Sc2GeSiO7 (Cm); DFT-PBEsol; Hill shear modulus: 59.18 GPa; polycrystalline Young's modulus (Hill): 156.8 GPa; maximum zone-centre vibrational frequency of the computational cell: 1072 1/cm; Poisson's ratio ν_H in the Hill approximation: 0.325; longitudinal sound velocity v_l (polycrystalline): 7.724 km/s; v_t (polycrystal): 3.934 km/s